According to scalar-relativistic MP2, an isolated pair of neutral Ru and W atoms (lowest electronic state found, head-on collision, by centre-of-mass energy) (remark: not checked against measurements; lacks spin-orbit coupling, which matters here; far from CCSD(T), as second order isn't enough) has a distance of closest approach r0 at E = 1 eV of 1.567 angstrom, a distance of closest approach r0 at E = 3 eV of 1.541 angstrom, a distance of closest approach r0 at E = 10 eV of 1.472 angstrom and a distance of closest approach r0 at E = 30 eV of 1.344 angstrom.
At the scalar-relativistic PBE0 level, an isolated pair of neutral Ni and Tc atoms (lowest electronic state found, head-on collision, by centre-of-mass energy) (remark: not checked against measurements) shows a distance of closest approach r0 at E = 1 eV of 1.704 angstrom, a distance of closest approach r0 at E = 3 eV of 1.622 angstrom, a distance of closest approach r0 at E = 10 eV of 1.452 angstrom, a distance of closest approach r0 at E = 30 eV of 1.250 angstrom, a distance of closest approach r0 at E = 100 eV of 1.016 angstrom and a distance of closest approach r0 at E = 300 eV of 0.804 angstrom.
According to scalar-relativistic LDA, a neutral Ar atom interacting with a neutral Cd atom in vacuum (lowest state found, impact parameter b = 0, vs. Ecm) (remark: not checked against measurements) has a distance of closest approach r0 at E = 1 eV of 2.327 angstrom, a distance of closest approach r0 at E = 3 eV of 2.012 angstrom, a distance of closest approach r0 at E = 10 eV of 1.673 angstrom, a distance of closest approach r0 at E = 30 eV of 1.378 angstrom, a distance of closest approach r0 at E = 100 eV of 1.063 angstrom and a distance of closest approach r0 at E = 300 eV of 0.814 angstrom.
According to scalar-relativistic ωB97M-V, a neutral Cu atom interacting with a neutral Os atom in vacuum (lowest state found, impact parameter b = 0, vs. Ecm) (remark: not checked against measurements) has a distance of closest approach r0 at E = 300 eV of 0.866 angstrom, a distance of closest approach r0 at E = 1000 eV of 0.654 angstrom and a distance of closest approach r0 at E = 3000 eV of 0.480 angstrom.
According to scalar-relativistic CCSD(T), a neutral Co atom interacting with a neutral Lu atom in vacuum (lowest state found, impact parameter b = 0, vs. Ecm) (remark: not checked against measurements; less sure, as one determinant describes the pair poorly) has a distance of closest approach r0 at E = 3 eV of 1.573 angstrom, a distance of closest approach r0 at E = 10 eV of 1.431 angstrom, a distance of closest approach r0 at E = 30 eV of 1.254 angstrom, a distance of closest approach r0 at E = 100 eV of 1.034 angstrom and a distance of closest approach r0 at E = 300 eV of 0.836 angstrom.
According to scalar-relativistic ωB97M-V, a neutral N atom interacting with a neutral Se atom in vacuum (lowest state found, impact parameter b = 0, vs. Ecm) (remark: not checked against measurements) has a distance of closest approach r0 at E = 1 eV of 1.312 angstrom, a distance of closest approach r0 at E = 3 eV of 1.267 angstrom, a distance of closest approach r0 at E = 10 eV of 1.167 angstrom, a distance of closest approach r0 at E = 30 eV of 1.022 angstrom, a distance of closest approach r0 at E = 100 eV of 0.812 angstrom and a distance of closest approach r0 at E = 300 eV of 0.592 angstrom.
At the scalar-relativistic ωB97M-V level, a neutral Ag atom interacting with a neutral Hf atom in vacuum (lowest state found, impact parameter b = 0, vs. Ecm) (remark: not checked against measurements; lacks spin-orbit coupling, which matters here) shows a distance of closest approach r0 at E = 1 eV of 2.103 angstrom, a distance of closest approach r0 at E = 3 eV of 1.954 angstrom, a distance of closest approach r0 at E = 10 eV of 1.711 angstrom, a distance of closest approach r0 at E = 30 eV of 1.461 angstrom and a distance of closest approach r0 at E = 100 eV of 1.189 angstrom.
At the scalar-relativistic Hartree-Fock level, a neutral Br atom interacting with a neutral In atom in vacuum (lowest state found, impact parameter b = 0, vs. Ecm) (remark: not checked against measurements) shows a distance of closest approach r0 at E = 1 eV of 1.950 angstrom, a distance of closest approach r0 at E = 3 eV of 1.865 angstrom, a distance of closest approach r0 at E = 10 eV of 1.685 angstrom, a distance of closest approach r0 at E = 30 eV of 1.450 angstrom, a distance of closest approach r0 at E = 100 eV of 1.158 angstrom and a distance of closest approach r0 at E = 300 eV of 0.915 angstrom.